Computed values

RaUO4 (P-1) by r2SCAN+rVV10 => enthalpy of formation -3.28 eV per atom
cubic CeRh (Pm-3m) by PBE => enthalpy of formation -0.63 eV per atom
orthorhombic VPS (Immm) by PBE => enthalpy of formation -0.66 eV per atom
orthorhombic PaRuSi2 (Cmcm) by r2SCAN => enthalpy of formation -0.77 eV per atom
2H-AgCoO2 (P63/mmc) by r2SCAN+rVV10 => enthalpy of formation -1.04 eV per atom
trigonal CuZn2ScS4 (P3m1) by r2SCAN => enthalpy of formation -1.23 eV per atom
TbZrP2 (R-3m) by r2SCAN => enthalpy of formation -1.70 eV per atom
tetragonal AgCuBeI4 (I-4) by r2SCAN => enthalpy of formation -0.42 eV per atom
cubic Ba3SbO (Pm-3m) by r2SCAN+rVV10 => enthalpy of formation -1.81 eV per atom
monoclinic ordered Zr0.5Ti0.5Sb (P2_1) by r2SCAN => enthalpy of formation -0.64 eV per atom
trigonal Cu2GaAl2 (P-3m1) by r2SCAN => enthalpy of formation -0.13 eV per atom
monoclinic RbNbCl6 (C2/c) by r2SCAN => enthalpy of formation -1.76 eV per atom